Computed values

r2SCAN ΔSCF on r2SCAN+rVV10 geometries run on Ir(111)-(2×2)-O (θ = 1/4, fcc sites), surface O atom (bonded to 2 Si of the adsorbate; 1.3 Å above the adsorbate-free surface's top heavy atom) beside reacted Si2H6 (split into HOSi (with O from the slab, on Ir), 4 × H (on Ir) and SiH (on Ir and O)), coverage 0.98 per nm² (remark: its lab check passed, but had no case like this; other products may be lower) finished: O 1s BE (vs. EF, one-point calibration to experiment) = 530.73 eV
r2SCAN meta-GGA run on non-crystalline InGaZnO4 formed by cooling at 3 kelvin per picosecond, In atom (neighbours O at 2.05, 2.09, 2.13 and 2.26 Å; nearest metal Ga at 3.19 Å; 2.76 Å from the defect) at an O vacancy (charge +2; the missing O was bonded to 1 In and 2 Ga; nearest metals Ga at 2.4 Å, Zn at 2.7 Å, Ga at 2.7 Å, In at 2.8 Å and Zn at 2.8 Å) (remark: such values missed their lab check, which had only other elements; a learned potential made the glass; the sign means little, as η is near 1) finished: C_Q(¹¹⁵In) = 277 MHz, quadrupolar asymmetry parameter ηQ = 0.98
r2SCAN+rVV10 run on Si40O40N18C10H14 model of amorphous SiOCN with 11 at.% hydrogen, reaction Si-N + HCl → Si-Cl + H-N of one molecule with one Si-N bond, at one 1.75 Å bond picked for a low product, with the attacked Si bonded to 2 O and 2 N, and the leaving N to 3 Si at angles of 125° and 126° to the bond, in the product (remark: the glass is a bond-switching model) finished: Bader charge on the attacked Si atom = 3.15 e, net Bader charge on the departing N = -1.99 e, Bader charge on the Cl atom of the molecule = -0.75 e, QTAIM charge of the transferred H atom = 0.46 e
ωB97M-V//ωB97X-D3(BJ) run on gas-phase dissociation BH3(NHMe2)⁺ → BH3⁺ + HNMe2 (remark: not checked against measurements) finished: reaction energy for dissociation at 0 K = 4.52 eV
transition-state theory on r2SCAN+rVV10 run on a single Rh adatom on bare AlN(10-10) (remark: this method missed its lab check on barriers) finished: hopping rate per path in the second easiest direction at 25 °C = 2.1e-07 s⁻¹, hopping rate per path in the second easiest direction at 100 °C = 0.0014 s⁻¹, hopping rate per path in the second easiest direction at 250 °C = 33 s⁻¹, hopping rate per path in the second easiest direction at 400 °C = 8700 s⁻¹
HSE06-D3//r2SCAN+rVV10 run on N2 adsorbed on amorphous Al2O3 with 7.2 OH per nm², coverage 0.90 per nm², intact (remark: not checked against measurements; one small patch, and a learned potential made the glass; the surface is metastable, as it has a lower form) finished: ΔE_ads (negative means binding) = -0.20 eV
HSE06 on r2SCAN geometries run on Si (Fd-3m, No. 227), Pt dopant on the Si lattice site at the Shockley partial with 90° between its line and Burgers vector, Burgers vector 1/6⟨112⟩, line along ⟨110⟩, glide plane (111), core structure: glide set, with the double-period reconstruction, one defect per 15.4 Å of line (remark: not checked against measurements) finished: equilibrium charge state q at the dislocation core for EF = E_VBM + Eg/2 = 0.00 e, stable q (bulk site, EF − EV = Eg/2) = 0.00 e, (0/-1) transition level above the bulk valence band maximum for the defect at the dislocation core = 0.83 eV, (-1/-2) transition level above the bulk valence band maximum for the defect at the dislocation core = 0.91 eV, charge transition level ε(+2/+1) in the bulk, relative to the VBM = 0.07 eV, charge transition level ε(+1/0) in the bulk, relative to the VBM = 0.35 eV
rev-vdW-DF2 run on NH2/Ru(0001), clean surface, coverage 0.99 per nm², intact finished: shortest adsorbate–surface N–Ru distance = 2.11 Å